First-principles data

* Al substituting for Si at the tetragonal MoSi2(110)/Ta-terminated WC-type TaN(0001) coincidence interface, one solute per 0.71 nm² of interface, lattice-matched at 4:9 surface cells with a 0.1° twist, mismatch strain of 2.8% and 2.5% taken up by TaN: DFT-r2SCAN (remark: this method missed its lab check; an idealized interface, with no sites tried inside the TaN; the host has moments that may be an artifact; the conductor would break within itself first) Rice-Wang change in the work of separation per solute atom (negative if embrittling) (solute on the MoSi2 fracture surface) -0.02 eV, change in the work of separation per area (solute on the MoSi2 fracture surface) 0.00 J/m²
* Si-doped AlP (F-43m, 7.6×10²⁰ cm⁻³, 3.12% of Al sites substituted), regularly spaced neutral dopants, constrained to the pristine r2SCAN cell, no SO coupling: TASK on r2SCAN geometries (remark: not checked against measurements) band velocity relative to the undoped band's (corrected for the array's band folding, at the Fermi surface) 0.95, spectral weight kept by the unfolded band (at the Fermi surface) 91 %, share of the band on Si (at the Fermi surface) 6.8 %, share of the band on the replaced atom before doping (at the Fermi surface) 1.5 %
* elementary step SiH3F* → SiH2F* + H* on the Si-terminated (210) surface of HfSi (cell with b < c < a): harmonic transition-state theory on RPBE//rev-vdW-DF2 log10 of the forward rate constant in s⁻¹ (200 °C) 10.5, log10 of the forward rate constant in s⁻¹ (300 °C) 11.0, log10 of the forward rate constant in s⁻¹ (400 °C) 11.4, log10 of the backward rate constant in s⁻¹ (300 °C, per site at unit coverages) 12.7, log10 of the reaction probability per collision from the gas (300 °C) -0.1
* baddeleyite-type hafnium oxide, (Sn(Hf) + Sn(Hf)) complex, charge -1, spin 1/2, about C1 symmetry, nucleus: O with 2 Hf at 2.02 to 2.10 Å and 1 Sn at 2.09 Å, 2.09 Å from the atom with the most spin: r2SCAN on HSE06 geometries (remark: this charge is never the stable one) quadrupole coupling eQVzz/h of ¹⁷O -2.72 MHz, net spin on the atom (in its Voronoi cell) 0.057 electrons
* AlH(CH3)2 adsorbed on Al-terminated RuAl(100) precovered with 13.0 F per nm², supercell area of 1.07 nm²: optB88-vdW//rev-vdW-DF2 (remark: the same calculation in rev-vdW-DF2 missed its lab check on clean surfaces; the surface itself rearranges) adsorption energy (negative if bound) -1.81 eV
* cubic yttrium oxide, (Si(Y) + Si(Y)) complex, charge +1, spin 1/2, on the Y site with 6 O at a mean 2.28 Å and the Y site with 6 O at a mean 2.28 Å, about C1 symmetry, nucleus: O with 4 Y at 2.24 to 2.29 Å, 4.23 Å from the atom with the most spin: r2SCAN on HSE06 geometries (remark: this charge is never the stable one; in a test radical the isotropic part was over 25% off the all-electron value) isotropic ¹⁷O hyperfine coupling a -17.2 MHz, axial ¹⁷O hyperfine coupling b (A∥ = a + 2b) -3.49 MHz
* 2H-tungsten diselenide, point defect Re(W), overall spin moment 1 μB when the defect charge is 0, 0 μB when it is -1: HISS mass-weighted displacement ΔQ between the charge states (0/-1) 2.96 amu^½ Å, largest displacement of an atom between the charge states (0/-1) 0.14 Å
* interstitial H near the interfaces of ZrO2 over SiO2 on Si(001), a-ZrO2, 1.0 Å from interface 3 = 2nd SiO2/ZrO2 interface, bonds to 1 O (charge +1) or 2 Zr (charge -1): TASK (remark: one site in one model; the H stays a proton, with its electrons on the stack's own atoms; not converged with the cell's size; its depth differs with its charge; the same calculation in HSE06 missed its lab check) effective correlation energy U (charge 0) -3.25 eV
* carbon (C) (space group #227), (Si(C) + C(i)) complex, charge +1, spin 1/2, about Cs symmetry, nucleus: Si with 4 C at 1.74 to 1.78 Å, part of the defect, 2.33 Å from the atom with the most spin: r2SCAN on HSE06 geometries net spin on the atom (in its Voronoi cell) 0.027 electrons
* monoclinic gallium oxide, (N(O) + Ga(i)) complex, lowest formation energy configuration for each q: DFT-r2SCAN (remark: not checked against measurements) lowest principal value of the elastic dipole (positive if it expands the crystal) (charge +2, Fermi level at the valence band top) 13.1 eV, middle principal value of the elastic dipole (positive if it expands the crystal) (charge +2, Fermi level at the valence band top) 19.6 eV, highest principal value of the elastic dipole (positive if it expands the crystal) (charge +2, Fermi level at the valence band top) 22.3 eV
* baddeleyite (zirconia), point defect N(i), overall spin moment 1 μB when the defect charge is +2, 0 μB when it is +1: DD-r2SCAN (remark: such values missed their lab check) relaxation energy (charge +2, from the geometry of charge +1) 1.85 eV, Huang Rhys factor (charge +2, from the geometry of charge +1) 46, effective phonon energy (charge +2, along the +2/+1 configuration coordinate) 36 meV, relaxation energy (charge +1, from the geometry of charge +2) 2.09 eV, Huang Rhys factor (charge +1, from the geometry of charge +2) 34, effective phonon energy (charge +1, along the +2/+1 configuration coordinate) 59 meV
* exchange reaction SiH(OCH3)3(g) + AlH3(g) → SiH2(OCH3)2(g) + AlH2(CH3O)(g): ωB97M-V//ωB97X-D3(BJ) (remark: not checked against measurements) reaction enthalpy at 298 K -17.0 kJ/mol, Gibbs energy of reaction at 100 °C and 1 bar -24.4 kJ/mol, Gibbs energy of reaction at 200 °C and 1 bar -27.0 kJ/mol, Gibbs energy of reaction at 300 °C and 1 bar -29.7 kJ/mol, Gibbs energy of reaction at 400 °C and 1 bar -32.5 kJ/mol